Calculated properties

Q: What does CCSD(T)//ωB97X-D3(BJ) give for the gas-phase electron-impact dissociative ionization e + PH(CF$_3$) → PH⁺ + CF$_3$ + 2e (remark: not checked against measurements)?
A: The thermodynamic threshold energy at 0 K is 12.94 eV.

Q: What does ωB97M(2) with measured sublimation enthalpies give for the reaction 1/2 [IrCl3]2(g) + 3/4 N2H4(g) → Ir(s) + 3/4 N2(g) + 3 HCl(g) (remark: the same calculation in ωB97M-V missed its lab check)?
A: The heat of reaction at 298 K (ΔH) is -2.63 eV.

Q: What does DFT-r2SCAN give for t-HfO$_2$:Co (P42/nmc) with 6.25% Co on the cation sublattice and 3.12% charge-compensating V_O on the O sublattice (σ = 0, single SQS configuration, Hf$_{30}$Co$_2$O$_{62}$) (remark: the same calculation in r2SCAN+rVV10 missed its lab check; the tetragonal cell is distorted, and is tetragonal only on average)?
A: The mean strain-clamped static permittivity, electronic plus ionic is 34.7, the smallest eigenvalue of the static ε$_r$ tensor at zero strain change is 19.3, the intermediate principal static dielectric constant (strain-clamped) is 32.4 and the ε$_{max}$^S (static, largest principal value) is 52.3.

Q: What does DFT-r2SCAN give for substitutional N at the O site in low-density amorphous InGaZnO$_4$ (ρ = 5.53 g/cm³) (nearest neighbors of the original O atom: Ga (1.86 Å), Zn (1.94 Å), In (2.32 Å), In (2.40 Å), E$_F$ = E$_C$, vs. ½N$_2$ and ½O$_2$) (remark: a learned potential made the glass; not checked against measurements, and a related check on crystals missed; one site in one model)?
A: The defect formation energy, q = +1 is 5.80 eV and the defect formation energy, q = -1 is 4.12 eV.